Calculated properties

[transition-state theory with Eckart tunneling on ωB97M-V//ωB97X-D3(BJ)] formation of IrOCl(CO)3 and N2 from IrCl(CO)3 and N2O by gas-phase O-atom transfer (remark: this method missed its lab check on rates; part of the path wasn't followed, so the barrier may be higher; a far lower saddle may exist): log10 of the reaction probability per collision (100 °C, high-pressure limit) = -30.4, log10 of the reaction probability per collision (200 °C, high-pressure limit) = -24.7, log10 of the reaction probability per collision (300 °C, high-pressure limit) = -21.0, log10 of the reaction probability per collision (400 °C, high-pressure limit) = -18.4
[transition-state theory with Eckart tunneling on ωB97M-V//ωB97X-D3(BJ)] gas-phase reaction Pt(MeCp)(CH3)3 + SiCl4 → Pt(MeCp)(CH3)2Cl + SiCl3CH3 (remark: not checked against measurements; part of the path wasn't followed, so the barrier may be higher): log10 of the reaction probability per collision (100 °C, high-pressure limit) = -29.7, log10 of the reaction probability per collision (200 °C, high-pressure limit) = -24.8, log10 of the reaction probability per collision (300 °C, high-pressure limit) = -21.5, log10 of the reaction probability per collision (400 °C, high-pressure limit) = -19.2